Calculated properties

| Formula | Space group | System | expt. | Theory | Result |
|---|---|---|---|---|---|
| DyTl3 | Pm-3m | - | - | r²SCAN | D_calc 12.27 g/cm^3; E_compound − E_competing phases -22 meV/atom; density of states at the Fermi energy 0.47 per eV per atom |
| rhombohedral YScSe2 | R-3m | - | - | r2SCAN+rVV10 | D_calc 5.54 g/cm^3; E_compound − E_competing phases 25 meV/atom; E_coh 5.42 eV/atom; density of states at the Fermi energy 0.54 per eV per atom |
| rhombohedral RbIn7 | R-3m | - | - | r²SCAN | D_calc 5.63 g/cm^3; E_compound − E_competing phases 25 meV/atom; E_coh 2.34 eV/atom; density of states at the Fermi energy 0.22 per eV per atom |
| orthorhombic Ba3Pt | Cmmm | - | - | r2SCAN+rVV10 | D_calc 5.03 g/cm^3; E_coh 3.68 eV/atom |
| α-sodium aluminate | R-3m | - | density = 3.61 g/cm³ (α-NaFeO2 type, high-pressure form, synthesised at 110 kbar and 900 C) | r2SCAN+rVV10 | D_calc 3.65 g/cm^3; E_compound − E_competing phases 6 meV/atom; E_coh 5.48 eV/atom |
| monoclinic ZnAl(HAsO4)(AsO4)·2H2O | P21 | treated as non-magnetic | - | r2SCAN+rVV10 | D_calc 3.43 g/cm^3; E_coh 4.28 eV/atom |
| tetragonal TiWRe | I4mm | - | - | r2SCAN+rVV10 | D_calc 15.16 g/cm^3; E_compound − E_competing phases 32 meV/atom; E_coh 7.43 eV/atom; density of states at the Fermi energy 0.40 per eV per atom |
| orthorhombic YGe5 | Cmcm | - | - | r²SCAN | D_calc 6.14 g/cm^3; E_compound − E_competing phases 191 meV/atom; E_coh 4.07 eV/atom; density of states at the Fermi energy 0.41 per eV per atom |
| Li5Tl2 | R-3m | - | - | r²SCAN | D_calc 5.68 g/cm^3; E_compound − E_competing phases -2 meV/atom; E_coh 1.99 eV/atom; density of states at the Fermi energy 0.33 per eV per atom |
| orthorhombic Ti5MnCo6 | Immm | - | - | r²SCAN | D_calc 6.85 g/cm^3; E_compound − E_competing phases -1 meV/atom; E_coh 4.99 eV/atom; density of states at the Fermi energy 0.40 per eV per atom |
| rhombohedral Ag3SbTe3 | R-3 | - | - | r2SCAN+rVV10 | D_calc 7.24 g/cm^3; E_compound − E_competing phases 36 meV/atom; E_coh 2.89 eV/atom |
| orthorhombic Pd2PtBi | Pmma | - | - | MS2 | D_calc 15.07 g/cm^3; density of states at the Fermi energy 0.42 per eV per atom |
| orthorhombic Sc4SeS2 | Cmcm | - | - | r²SCAN | D_calc 4.00 g/cm^3; E_compound − E_competing phases 74 meV/atom; E_coh 5.19 eV/atom; density of states at the Fermi energy 0.49 per eV per atom |
| triclinic Hg8Cd3RuTe12 | P1 | - | - | r2SCANh | D_calc 7.17 g/cm^3; E_compound − E_competing phases 101 meV/atom |
| famatinite Cu3SbS4 | I-42m | - | density = 4.635 g/cm³ (famatinite, 300 K) | r2SCAN+rVV10 | D_calc 4.78 g/cm^3; E_compound − E_competing phases 18 meV/atom; E_coh 3.75 eV/atom; density of states at the Fermi energy 0.13 per eV per atom |
| NbAl | Cmmm | - | - | r²SCAN | D_calc 5.97 g/cm^3; E_compound − E_competing phases 49 meV/atom; E_coh 5.36 eV/atom; density of states at the Fermi energy 0.41 per eV per atom |
| ErFe6Al6 | Immm | - | - | r²SCAN | D_calc 6.06 g/cm^3; E_compound − E_competing phases -8 meV/atom; density of states at the Fermi energy 0.46 per eV per atom |
| cubic Mg2Pd21P6 | Fm-3m | - | - | r²SCAN | D_calc 9.48 g/cm^3; E_compound − E_competing phases 2 meV/atom; E_coh 4.35 eV/atom; density of states at the Fermi energy 0.28 per eV per atom |
| tetragonal Sc8Te | I4/mmm | - | - | r2SCAN+rVV10 | D_calc 3.78 g/cm^3; E_compound − E_competing phases 133 meV/atom; E_coh 4.21 eV/atom; density of states at the Fermi energy 0.89 per eV per atom |
| monoclinic RbLaMnWO6 | P21 | - | - | r2SCAN+U | D_calc 6.96 g/cm^3 |
| orthorhombic Hf24GaGe15 | Imm2 | - | - | r²SCAN | D_calc 12.05 g/cm^3; E_compound − E_competing phases 3 meV/atom; E_coh 6.09 eV/atom; density of states at the Fermi energy 0.64 per eV per atom |
| orthorhombic Eu2Te5 | Cmcm | - | - | r2SCAN+rVV10 | D_calc 7.18 g/cm^3; E_compound − E_competing phases 21 meV/atom; E_coh 3.60 eV/atom; density of states at the Fermi energy 1.03 per eV per atom |
| tetragonal Li2HgSiSe4 | I-42m | - | - | r²SCAN | D_calc 4.83 g/cm^3; E_compound − E_competing phases -13 meV/atom; E_coh 3.14 eV/atom |
| monoclinic InHf6N3 | P21/m | - | - | r²SCAN | D_calc 12.76 g/cm^3; E_compound − E_competing phases 85 meV/atom; E_coh 6.69 eV/atom; density of states at the Fermi energy 0.46 per eV per atom |
| orthorhombic Zr2TiN2 | Immm | - | - | r²SCAN | D_calc 6.41 g/cm^3; E_compound − E_competing phases 102 meV/atom; E_coh 6.67 eV/atom; density of states at the Fermi energy 0.50 per eV per atom |
| rhombohedral SrBi2Te4 | R-3m | - | - | r2SCAN+rVV10 | D_calc 6.74 g/cm^3; E_compound − E_competing phases 39 meV/atom; E_coh 3.17 eV/atom |
| cubic CrCu63 | Fm-3m | - | - | r²SCAN | D_calc 9.15 g/cm^3; E_compound − E_competing phases 10 meV/atom; E_coh 3.88 eV/atom; density of states at the Fermi energy 0.25 per eV per atom |
| Al2Hf5N3 | R-3m | - | - | r²SCAN | D_calc 11.09 g/cm^3; E_compound − E_competing phases 33 meV/atom; E_coh 6.65 eV/atom; density of states at the Fermi energy 0.34 per eV per atom |
| tetragonal SrLa4Pt4 | I4/m | - | - | r²SCAN | D_calc 8.53 g/cm^3; E_coh 5.57 eV/atom; density of states at the Fermi energy 0.65 per eV per atom |
| Nb2B3 | Cmcm | - | - | r²SCAN | D_calc 7.18 g/cm^3; E_compound − E_competing phases -7 meV/atom; E_coh 7.08 eV/atom; density of states at the Fermi energy 0.27 per eV per atom |
| hcp rhenium | P63/mmc | - | density = 21.04 g/cm³ (hexagonal close-packed), cohesive energy = 8.1 eV per atom | r²SCAN | D_calc 21.04 g/cm^3; E_coh 7.54 eV/atom; density of states at the Fermi energy 0.713 per eV per atom |
| La2YAs2 | P4/mbm | - | - | r²SCAN | D_calc 6.24 g/cm^3; E_compound − E_competing phases 44 meV/atom; E_coh 4.97 eV/atom; density of states at the Fermi energy 0.78 per eV per atom |